{"formula": "hydroxylated (001) surface of anatase TiO2 with 4.7 terminal OH groups per nm²", "case": "surface Ti atom (bonded to 5 O, and to F of the adsorbate; 1.6 Å below the adsorbate-free surface's top heavy atom) beside reacted HF (split into F (on Ti) and H (on O)), at a coverage of 0.78/nm²", "xc": "HSE06 ΔSCF on r2SCAN+rVV10 geometries", "remark": "its lab check passed, but had no case like this; the real surface's full reconstruction is left out; other products may be lower; less sure for a transition metal in a compound", "EB(Ti 2p3/2) − EB(substrate Ti 2p3/2) [eV]": 0.26}